{"formula": "β-phase Si3N4 (0001) surface functionalized with OH at 6.0 groups/nm² and NH at 6.0 groups/nm²", "case": "etch step (*N)2(*NH)Si(OH) + HCl(g) → (*N)2(*NH)SiCl + H2O(g) (HCl replacing OH), simulation cell of 1.50 nm²", "xc": "HSE06-D3(BJ)//r2SCAN+rVV10", "remark": "one edge is a state of the slab's back; the surface is metastable, as it has a lower form", "computed E_gap (thin slab, incl. surface states, before reaction) [eV]": 5.02, "vacuum-referenced highest occupied eigenvalue of the slab prior to the step [eV]": -7.26, "vacuum-aligned LUMO level of the starting slab [eV]": -2.24, "computed electronic gap of the thin slab model at the TS geometry, counting surface states [eV]": 5.02, "computed electronic band gap of the thin slab model at the end of the step, including surface states, with any evolved gas removed [eV]": 5.01, "highest occupied energy level of the slab relative to vacuum after the reaction step and removal of any gaseous product [eV]": -7.21}
{"formula": "amorphous SiO2 surface with a coverage of 4.1 OH/nm²", "case": "etch step (*O)3Si(OH) + HCOOH(g) → (*O)2Si(OCHO)(OH) + *OH (HCOOH breaking the Si-O back bond), initial d(Si-O) = 1.59, 1.62, 1.64, 1.65 Å at the reacting Si, 1.62 Å bond broken, cell area 1.45 nm²", "xc": "HSE06-D3(BJ)//r2SCAN+rVV10", "remark": "one patch of a glass that a learned potential made; one site of one small amorphous model; the saddle may be that of another motion; the surface is metastable, as it has a lower form", "computed electronic gap of the thin slab model at the TS geometry, counting surface states [eV]": 7.15}
{"formula": "Si(110), with one H on each top Si atom", "case": "etch step (*Si)(*SiH)2SiH + HBr(g) → (*Si)(*SiH)2SiBr + H2(g) (HBr replacing H), 1.25 nm² cell", "xc": "HSE06-D3(BJ)//r2SCAN+rVV10", "remark": "its k-points omit Γ, so the gap may be too wide", "computed E_gap (thin slab, incl. surface states, before reaction) [eV]": 2.51, "vacuum-referenced highest occupied eigenvalue of the slab prior to the step [eV]": -5.54, "vacuum-aligned LUMO level of the starting slab [eV]": -3.03, "computed electronic gap of the thin slab model at the TS geometry, counting surface states [eV]": 2.39, "computed electronic band gap of the thin slab model at the end of the step, including surface states, with any evolved gas removed [eV]": 2.51, "highest occupied energy level of the slab relative to vacuum after the reaction step and removal of any gaseous product [eV]": -5.71}
{"formula": "clean GaN(10-10) surface", "case": "etch step (*N)2(*NCl)GaCl → the surface without it + GaCl(g) (GaCl leaving; once the site has reacted with 1 Cl2), simulation cell of 0.99 nm²", "xc": "HSE06-D3(BJ)//r2SCAN+rVV10", "remark": "it's only for a move to another site; the saddle may be that of another motion", "computed electronic gap of the thin slab model at the TS geometry, counting surface states [eV]": 2.51}
{"formula": "adsorbate-free (0001) surface of alpha-phase Al2O3", "case": "etch step Br2(g) → Br (on 1 Al) + Br (on 1 O) (Br2 breaking its Br-Br bond), simulation cell of 1.37 nm²", "xc": "HSE06-D3(BJ)//r2SCAN+rVV10", "computed E_gap (thin slab, incl. surface states, before reaction) [eV]": 6.16, "vacuum-referenced highest occupied eigenvalue of the slab prior to the step [eV]": -7.44, "vacuum-aligned LUMO level of the starting slab [eV]": -1.28, "computed electronic gap of the thin slab model with surface-bound products, counting surface states [eV]": 3.27}
{"formula": "(100)-oriented Si0.5Ge0.5 with every surface dimer passivated as Si–OH and Ge–H, on alternate sides of the dimer row", "case": "etch step (*Ge)(*GeH)(*Si)Si(OH) + HBr(g) → (*Ge)(*GeH)(*Si)SiBr + H2O(g) (HBr replacing OH), silicon atom with starting bonds of 1.66 Å to oxygen, 2.36 Å to silicon and 2.40 and 2.47 Å to germanium, losing the 1.66 Å bond, 1.22 nm² simulation cell", "xc": "HSE06-D3(BJ)//r2SCAN+rVV10", "remark": "its k-points omit Γ, so the gap may be too wide; one random arrangement of the alloy", "computed E_gap (thin slab, incl. surface states, before reaction) [eV]": 1.89, "vacuum-referenced highest occupied eigenvalue of the slab prior to the step [eV]": -4.99, "vacuum-aligned LUMO level of the starting slab [eV]": -3.10, "computed electronic gap of the thin slab model at the TS geometry, counting surface states [eV]": 1.86, "computed electronic band gap of the thin slab model at the end of the step, including surface states, with any evolved gas removed [eV]": 1.90, "highest occupied energy level of the slab relative to vacuum after the reaction step and removal of any gaseous product [eV]": -5.19}
{"formula": "H-covered AlN(0001)-2×2 with N adatoms", "case": "neutral Ga atom on Al's site, in-plane supercell area of 1.00 nm²", "xc": "HSE06-D3(BJ)//r2SCAN+rVV10", "remark": "its k-points omit Γ, so the gap may be too wide", "computed gap of the thin slab with its surface states (with Ga in the top atomic layer (a covered site)) [eV]": 5.00, "highest occupied level of the slab (with Ga in the top atomic layer (a covered site), relative to vacuum) [eV]": -6.73, "lowest unoccupied level of the slab (with Ga in the top atomic layer (a covered site), relative to vacuum) [eV]": -1.73, "computed gap of the thin slab with its surface states (with Ga in the top atomic layer (a site that bears an adatom)) [eV]": 4.93, "highest occupied level of the slab (with Ga in the top atomic layer (a site that bears an adatom), relative to vacuum) [eV]": -6.79, "lowest unoccupied level of the slab (with Ga in the top atomic layer (a site that bears an adatom), relative to vacuum) [eV]": -1.87}
{"formula": "Ge(100)-2×1 with the dangling bond of every dimer atom saturated by one H", "case": "etch step (*Ge)GeF3 + H2O(g) → *GeH + GeF3(OH)(g) (H2O breaking the last Ge-Ge back bond; once the site has reacted with 2 HF), simulation cell of 1.28 nm²", "xc": "HSE06-D3(BJ)//r2SCAN+rVV10", "remark": "its k-points omit Γ, so the gap may be too wide; may include the relief of strain in an etched pit", "computed electronic band gap of the thin slab model at the end of the step, including surface states, with any evolved gas removed [eV]": 1.88, "highest occupied energy level of the slab relative to vacuum after the reaction step and removal of any gaseous product [eV]": -5.14, "E_LUMO of the reacted slab (E_vac = 0, any gas product removed) [eV]": -3.26}